Calculations on a substrate-free ZrO2 film with a thickness of 2 cation layers, cut parallel to the (001) plane of the polar Pca21 crystal (2 H2O added per 27 Å² cell on each of the two surfaces, polar c axis, (+) and (−) faces those of the as-cut slab) with one-shot HSE06 on r²SCAN+rVV10 orbitals and geometries (remark: not checked against measurements; the film left that phase as it relaxed, and what it became depends on the search; sensitive to the arrangement of H; the k-mesh can miss a band edge) yield an ionization potential E_vac − E_VBM at the positively polarized surface of 6.03 eV, an ionisation energy at the polarisation's negative face of 6.03 eV, an electron affinity of the positive polar surface of 0.67 eV, a depth of the conduction band minimum below the vacuum level of the negative polar face of 0.67 eV and a calculated Eg (counting any surface states) of 5.36 eV.

Calculations on an isolated slab with 12 metal-atom layers built from bulk P21/c Hf0.5Zr0.5O2 in the (110) orientation (clean surfaces, Hf and Zr occupying alternate lattice planes) with r²SCAN+rVV10 (remark: the same calculation in HSE06 missed its lab check; the k-mesh can miss a band edge) yield an IP (bulk VBM, higher-vacuum-level side) of 6.22 eV and a bulk-based ionization potential (IP) of the surface with lower E_vac of 6.11 eV.

With one-shot HSE06 on r²SCAN+rVV10 orbitals and geometries, we obtain for a substrate-free HfO2 film 5 cation layers thick, cut parallel to the (101) plane of the tetragonal P42/nmc crystal (orientation given for a 3.6 × 3.6 × 5.2 Å bulk cell, top and bottom each with 2 × (O exchanged for 2 F) per 45 Å²) (remark: this method missed its lab check; it may have no barrier to the lower form; only metastable; the k-mesh can miss a band edge) a depth of the bulk valence band maximum below the average of the two surface vacuum levels of 9.92 eV.